tetragonal molybdenum disilicide (MoSi$_2$) (space group #139), random distribution of Si on the Mo sublattice, 17% of Mo sites, equivalent to 5.8 per 100 total lattice sites, no thermal vibrations, isotropic average
functional: LDA + Kubo-Greenwood on PBEsol geometries
remark: not checked against measurements; the true value may be far higher, owing to localization; the host has few or slow carriers, so it may be off severalfold
residual resistivity ρ$_0$: 316 μΩ·cm
concentration-normalised residual resistivity of the defects: 54 μΩ cm per % of sites

F_O defect in a-Ga-Zn-O (Ga/Zn = 1/5), oxygen position formerly bound to one gallium (1.87 Å) and three zinc atoms (2.02, 2.03, 2.12 Å)
functional: HSE06 (relaxed in HSE06)
remark: a learned potential made the glass; not checked against measurements; one site in one model; the ion has left its site, so it's more like an interstitial near a neutral vacancy
(+1/-1) level's depth below the conduction band minimum: -0.35 eV

splitting of chemisorbed SiHF into adsorbed SiF and a hydrogen adatom on Si-terminated CoSi$_2$(111)
functional: harmonic transition-state theory on r²SCAN+rVV10//rev-vdW-DF2
remark: the same calculation in rev-vdW-DF2 missed its lab check on barriers
lg(k$_{fwd}$/s⁻¹) at 200 °C: 3.2
lg(k$_{fwd}$/s⁻¹) at 300 °C: 4.9
lg(k$_{fwd}$/s⁻¹) at 400 °C: 6.2
log10 of the site-normalized backward rate constant in s⁻¹ at unit coverages, 300 °C: 2.0

the gas-phase dissociation TiHF3⁺ (rearranged) → TiF3 + H⁺
functional: ωB97M-V//ωB97X-D3(BJ)
remark: not checked against measurements
ΔE of dissociation at 0 K: 6.41 eV

hydroxylated monoclinic HfO2(-111), with 2.3 terminal OH and 2.3 bridging OH per nm², surface Hf atom (bonded to 6 O, and to N of the adsorbate; 1.7 Å below the adsorbate-free surface's top heavy atom; one of 2 alike) beside intact adsorbed Hf(NEtMe)4, coverage 0.76 per nm²
functional: HSE06 ΔSCF on r²SCAN+rVV10 geometries
remark: its lab check passed, but had no case like this; its calibration, in a metal, may not carry over; less sure for a transition metal in a compound
Hf 4f7/2 binding energy (referenced to the vacuum level of the adsorbate-free surface, calibrated to one measured line): 21.27 eV

single substitutional Cu impurity in the surface plane of Mo(110)
functional: RPBE on rescaled rev-vdW-DF2 geometries
remark: the same calculation in rev-vdW-DF2 missed its lab check on pure metals
formation energy of substitutional Cu on the Mo site (referenced to the elemental solids): 0.12 eV
segregation energy relative to the equivalent site 4.4 Å below the surface (negative if this site is favored): -0.93 eV

gas-phase dissociative ionization e⁻ + MgH(OiPr) → MgH⁺ + OiPr + 2 e⁻
functional: CCSD(T)//ωB97X-D3(BJ)
remark: not checked against measurements
minimum energy thermochemically required for the reaction at 0 K: 11.28 eV

AlMe3 adsorbed on hydroxylated α-Al2O3(0001), with 5.1 terminal OH and 5.1 bridging OH per nm², adsorbed as the whole molecule, 0.73 per square nanometre
functional: RPBE-D3//r²SCAN+rVV10
remark: not checked against measurements
adsorption energy relative to ½ Al2Me6: -0.78 eV

SiO$_2$/Al$_{0.25}$Ga$_{0.75}$N structure with polar interfaces, mean line of the regular Al atoms inside the Al0.25Ga0.75N in a stack
functional: PBEsol ΔSCF on HSE06 geometries
remark: one small model of the interface
Al 2p core-level energy below the Al$_{0.25}$Ga$_{0.75}$N valence band maximum, with one-point calibration to experiment: 72.40 eV

a-WO$_3$ with 4.1 OH/nm² (W native oxide model), reaction O-H* + Ru(acac)2(CO)2 → O-Ru(acac)(CO)2* + Hacac (Ru(acac)2(CO)2 = bis(acetylacetonato)dicarbonylruthenium), at a gas pressure of 10 Pa, in a 1.46 nm² simulation cell
functional: transition-state theory on r²SCAN+rVV10
remark: not checked against measurements; one patch of a glass that a learned potential made
E$_a$ for desorption of the gaseous product (Arrhenius, 250 °C): 0.77 eV
log10 of the product desorption prefactor in s⁻¹ (250 °C): 18.6
log10 of the rate coefficient for desorption of the gaseous product in s⁻¹ at 250 °C: 11.2

5-layer stack of WSe2 in AbA BcB CaC AcA CaC stacking, registry given bottom first, anions in caps
functional: DFT (LDA)
remark: not checked against measurements
valence band edge E$_v$ relative to the vacuum above the top surface: -5.083 eV
conduction band edge with respect to the vacuum level above the slab: -4.134 eV

C$_2$H$_3$O$_2$ monoanion in an aqueous medium, singlet; ligand, in any protonation state: acetate
functional: B3LYP-D4/C-PCM with 12 explicit outer waters
average number of hydrogen bonds donated to outer-sphere water molecules: 0.0
avg. no. of H-bonds accepted from outer H₂O: 5.3

InP (space group F-43m), Ga on In's site at the antiphase boundary on (110), after sliding sideways from the ideal structure, charge 0
functional: HSE06 on r²SCAN geometries
remark: not checked against measurements; the reference site may not be converged
ΔE$_{seg}$ (site adjacent to the fault plane, nearest position, negative = segregation favored): -0.046 eV

α-quartz silica (space group #154), O$_{i}$–H$_{i}$, lowest-energy structure taken separately for each charge
functional: hybrid DFT (HSE06)
remark: not checked against measurements
lowest principal value of the elastic dipole tensor for q = -1, E$_F$ = E$_{VBM}$ (positive = expansive): -0.1 eV
intermediate principal double-force moment of the defect (elastic dipole, positive = expansive), charge -1, Fermi level at the top of the valence band: 5.7 eV
largest principal value of the elastic dipole tensor in charge state -1 with the Fermi level at the VBM (positive for lattice expansion): 6.9 eV

bare AlAs(110) surface, reaction In (adatom) + Al (top layer) → In (top layer) + Al (adatom) (an adatom's exchange into the top layer), in-plane supercell area 1.36 nm²
functional: RPBE//r²SCAN+rVV10
remark: not checked against measurements
E$_{rxn}$: 1.18 eV
reaction energy for forming the product at the most favourable site found: 1.04 eV

a free-standing (101) film of 5 cation layers cut from tetragonal (P42/nmc) Hf0.5Zr0.5O2, indexed on a 3.6 × 3.6 × 5.2 Å cell, Hf and Zr in alternate planes, with 2 × (O replaced by NH) on each face per 45 Å² cell
functional: r²SCAN+rVV10
remark: not checked against measurements; sensitive to the arrangement of H; the k-mesh can miss a band edge
ionisation potential referenced to the higher of the two faces' vacuum levels: 5.49 eV
ionization energy (IE) on the side with the lower vacuum energy: 5.45 eV
higher-vacuum-level-side electron affinity: 1.83 eV
E$_{EA}$ on the low-vacuum-level side of the slab: 1.79 eV
calculated E$_{gap}$ (counting any surface states): 3.66 eV

bare Ir(111) surface, reaction C5H5* + H* → CpH (ligand's removal by adsorbed hydrogen; following CpH → C5H5* + H*), in-plane supercell area 1.02 nm²
functional: r²SCAN+rVV10
remark: not checked against measurements
ΔE to the non-interacting products (reaction energy): 2.95 eV
ΔE(ads. products), pre-desorption reaction energy: 0.62 eV
E$_{des}$ of the gaseous product: 2.33 eV

OH/NH-covered β-Si$_3$N$_4$(0001), with 6.0 OH nm⁻² and 6.0 NH nm⁻², reaction O-H* + Ru(EtCp)2 → O-Ru(EtCp)* + EtCpH (Ru(EtCp)2 = bis(ethylcyclopentadienyl)ruthenium), in-plane cell area 1.50 nm²
functional: r²SCAN+rVV10
remark: this method missed its lab check on barriers; the slab has a lower form
activation barrier relative to the adsorbed state: 1.76 eV
ΔE‡ relative to the separated reactants: 0.86 eV

an O vacancy in amorphous In-Zn oxide (In:Zn = 1:2), mean over samples
functional: hybrid DFT (HSE06)
remark: a learned potential made the glass; not checked against measurements; the RPA puts such levels lower in energy; some of its traps are shallow in r2SCAN, and may ionise in a larger cell
depth of the thermodynamic transition level ε(+2/0) below the CBM, using the most stable site for each charge: -0.40 eV

gas-phase reaction AlH3(NH3) → AlH3 + NH3
functional: CCSD(T)//PBE0-D3(BJ)
BDE at 298 K: 113.0 kJ mol⁻¹

third transition state in the aqueous oxidation of the Ge-Si bond of Ge(OH)3-SiH3 (a cluster model of SiGe) by HO2⁻, 3 further explicit waters, etchant at 1 mol/L, multistep oxidation; at this point: Si-O forms and H transfer
functional: ωB97M-V/SMD//B3LYP-D4
IAO net charge q(Ge) of the central atom: 0.81 e
IAO charge on the leaving Si: 1.00 e

amorphous InGaZnO4, O atom (bonded to 1 In, 2 Ga and 1 Zn at 1.85 to 2.21 Å), defect-free, quenched sample 6
functional: DFT (r2SCAN)
remark: such values missed their lab check; a learned potential made the glass
¹⁷O quadrupole coupling C_Q (eQV_zz/h): -1.99 MHz
asymmetry parameter of the nuclear quadrupole interaction: 0.45

BaTiO$_3$ crystallized in a perovskite lattice, (001)-oriented film under 0% biaxial strain, space group R3m, pseudocubic setting with a ≤ b
functional: r²SCAN+rVV10
remark: not checked against measurements
mean polar displacement Δ_Ti along a: 0.106 angstrom
mean Ti polar displacement along the b axis: 0.106 angstrom
average polar displacement of Ti along c: 0.108 angstrom

GeS$_2$ in the amorphous state, one H2 molecule, in the ring of 9 Ge and 9 S forming one cell's limiting constriction, whose centre lies 2.64 Å from the nearest atom of the undistorted network, shortest contact 2.81 Å for H···S
functional: PBE0-D3(BJ) on r²SCAN+rVV10 geometries
remark: not checked against measurements; a learned potential made the glass; one of the path's saddles is unconfirmed, so the barrier may be too low
activation energy for permeation, from the gas phase to the top of the easiest path through the glass: 0.08 eV
activation energy for diffusion, from the most stable site to the top of the easiest path through the glass: 0.21 eV

bare W(110) surface, reaction MoO2(acac)2 → C10H13MoO6* + H* (by C-H scission; MoO2(acac)2 = bis(acetylacetonato)dioxomolybdenum) at a full inhibitor layer of aniline (bound by aniline → C6H6N* + ½ H2; 2.0 per nm²), less one molecule per cell,, at a gas pressure of 10 Pa, in a 1.48 nm² simulation cell
functional: transition-state theory on rev-vdW-DF2//r²SCAN+rVV10
remark: not checked against measurements; with estimated vibrations
Arrhenius activation energy of the reaction from the adsorbed state at 250 °C: 0.24 eV
log k (base 10, k in s⁻¹) for the surface reaction from the adsorbed state at 250 °C: 10.8
lg(k$_{rev}$/s⁻¹), T = 250 °C: 4.7
log10 of the reaction probability at 250 °C: 0.0

interstitial Ru in organosilicate glass (SiCOH) where methyl groups number one-third of the Si atoms, charge 0 e, most stable site in each amorphous cell, cell-averaged
functional: DFT (r2SCAN)
remark: the glass is a bond-switching model
electrons lost by Ru according to Bader charge analysis: 0.03 e
spin moment of the whole cell (N↑ − N↓): 0.7 μB

the aqueous cleavage of the Si-N bond of Si(OSiH3)2(OH)-NHSiH3 (a cluster model of silicon oxynitride) by water, 3 further explicit waters, in pure water, associative path
functional: LC-ωPBE-D3(BJ)/SMD//B3LYP-D4
remark: this method missed its lab check; ωB97M-V's Si-N barriers are far below those from measured etch rates
activation free energy at 25 °C (largest rise from the reactants or any earlier minimum): 81.2 kJ mol⁻¹
log10(k$_{Eyring}$/s⁻¹) per bond at 25 °C in pure water: -1.4

V_O near the a-Al$_2$O$_3$/a-InGaZnO$_4$ interface, a-Al$_2$O$_3$ side, 2.0 Å from interface 1, local coordination 2 Al + 1 In, Fermi level at the valence band maximum of a-InGaZnO$_4$, O$_2$ molecule reference
functional: hybrid DFT (HSE06)
remark: one site in one model; not checked against measurements
formation energy, charge state +1: 2.35 eV
formation energy, charge state 0: 4.72 eV

bare Co(0001), reaction SiMe2(NMe2)2 → SiMe2(NMe2)* + NMe2* (SiMe2(NMe2)2 = bis(dimethylamino)dimethylsilane), 0.84 nm² cell
functional: r²SCAN+rVV10
remark: not checked against measurements
adsorbed-product state energy with respect to the isolated reactants (with annealing of the surface): -1.49 eV

zircon (ZrSiO$_4$), V$_{Si}$–V$_{O}$, in the q = -2 charge state
functional: DFT (r2SCAN)
mean Bader charge on 2 O atoms at 4.6 Å from the defect centre: -1.51 e

atomic N adsorbed on 4H-SiC(0001), with one OH on each top Si atom, coverage 1.02 per nm²
functional: r²SCAN+rVV10
remark: an idealized termination; at best metastable, as a reacted form is lower in r2SCAN+rVV10
shortest nonbonded distance from N of the adsorbed species to H of the substrate surface: 2.57 angstrom

the gas-phase dissociative ionization e⁻ + TiF4 → TiF3⁺ + F + 2 e⁻
functional: CCSD(T)//ωB97X-D3(BJ)
remark: not checked against measurements
minimum energy thermochemically required for the reaction at 0 K: 15.17 eV